Calculated properties

## BiSF (P6₃mc, hexagonal), on the lattice of BiSeF
DFT-LDA results
hole eff. mass (directional harmonic avg.): 0.813 mₑ

## AsSeBr (P3m1, trigonal)
rev-vdW-DF2 results
hole eff. mass (directional harmonic avg.): 0.673 mₑ
G_VRH: 16.99 GPa
modulus of elasticity (Hill average): 42.64 GPa
elastic stiffness constant C11: 80.16 GPa
elastic stiffness constant C12: 23.28 GPa

## ZrHfZn₂N₄ (P2/m, monoclinic)
LDA+U results
remark: doubtful
hole eff. mass (directional harmonic avg.): 0.639 mₑ

## Ir₂SbAsS₂ (P2₁, monoclinic), +4.5% shear strain between [100] and [010]
r²SCAN results
remark: doubtful
hole eff. mass (directional harmonic avg.): 0.507 mₑ

## orthorhombic WO₃ (Pbcn, orthorhombic), at 8 GPa
r²SCAN results
remark: doubtful: the result may have an error that comes from the set-up or the analysis
hole eff. mass (directional harmonic avg.): 2.092 mₑ

## SbF₃ (P6₃/mmc, hexagonal)
TASK results
remark: doubtful
hole eff. mass (directional harmonic avg.): 1.774 mₑ

## BAl₃P₂As₂ (Cmm2, orthorhombic)
MS1 results
hole eff. mass (directional harmonic avg.): 0.353 mₑ

## cristobalite-type PNO (I2₁2₁2₁, orthorhombic)
GGA-PBEsol results
hole eff. mass (directional harmonic avg.): 2.072 mₑ
G_VRH: 52.72 GPa
modulus of elasticity (Hill average): 116.7 GPa
isotropic Poisson ratio (VRH): 0.107
longitudinal acoustic velocity (polycrystalline average): 6.682 km/s

## C12H12S4 (P21/c), at 6 GPa
DFT-LDA results
hole eff. mass (directional harmonic avg.): 0.490 mₑ

## TaRb₂FrTe₄ (P4̄2m, tetragonal), P222 order with 67% unlike pairs
GGA-PBEsol results
hole eff. mass (directional harmonic avg.): 0.900 mₑ
total energy with respect to the I4̄2m-ordered phase: 6.523 meV/atom

## PbCa3O4 (Pm-3m)
GGA-PBEsol results
hole eff. mass (directional harmonic avg.): 0.106 mₑ
G_VRH: 62.86 GPa
modulus of elasticity (Hill average): 158.5 GPa
elastic stiffness constant C11: 206.7 GPa
elastic stiffness constant C12: 62.28 GPa

## S (Pnnm), -3% biaxial strain in the (001) plane
r2SCAN+D3(BJ) results
remark: doubtful
hole eff. mass (directional harmonic avg.): 1.329 mₑ

## C₆H₁₂N₃OP (R3m, rhombohedral), at 2 GPa
r2SCAN+D3(BJ) results
hole eff. mass (directional harmonic avg.): 1.878 mₑ

## Li₂RbBrCl₂ (Immm, orthorhombic), +1.6% uniaxial strain along [010], other dimensions held
r²SCAN results
remark: doubtful
hole eff. mass (directional harmonic avg.): 1.583 mₑ

## In₂O₃ (C2/m, monoclinic)
r²SCAN results
hole eff. mass (directional harmonic avg.): 1.220 mₑ

## CO₂ (C2/m, monoclinic)
r²SCAN results
remark: doubtful
hole eff. mass (directional harmonic avg.): 1.964 mₑ

## chalcopyrite-type ZnSiP₂, +0.8% biaxial strain in the (001) plane
DFT-LDA results
hole eff. mass (directional harmonic avg.): 0.262 mₑ
experimental value: unstrained ZnSiP2 (I-42d): hole mass = 0.4 m_e

## C₄H₅N₃O₅ (P1̄, triclinic), at 1 GPa
DFT-LDA results
remark: doubtful
hole eff. mass (directional harmonic avg.): 3.207 mₑ

## rutile SnO2 (P42/mnm), -1.5% biaxial strain in the (100) plane
DFT-LDA results
hole eff. mass (directional harmonic avg.): 1.484 mₑ
strain energy: 3.467 meV/atom
mean in-plane stress (negative in compression): -3.063 GPa

## trigonal Se (P3₁21, trigonal), +1.5% shear strain between [11-20] and [0001]
rev-vdW-DF2 results
remark: doubtful: it relaxed to a cell whose proportions differ from the given one's by over 8%
hole eff. mass (directional harmonic avg.): 0.230 mₑ
optical transition energy (median): 2.290 eV
strain energy: 0.594 meV/atom
shear stress τ: 0.509 GPa
experimental value: unstrained Se (trigonal, P3121): hole mass = 1.4 m_e (density-of-states)

## C7H7NO2S4 (P21/c), at 2 GPa
PBEsol+D3(BJ) results
remark: doubtful
hole eff. mass (directional harmonic avg.): 4.746 mₑ

## Na3AlF6 (I4/mmm), at 10 GPa
r²SCAN results
remark: doubtful
hole eff. mass (directional harmonic avg.): 4.518 mₑ

## Mn₂GeBr₆ (C2/m, monoclinic)
rVV10 results
remark: doubtful
hole eff. mass (directional harmonic avg.): 3.741 mₑ

## In₄SiO₈ (C2/m, monoclinic), at 4 GPa
r²SCAN results
remark: doubtful
hole eff. mass (directional harmonic avg.): 3.792 mₑ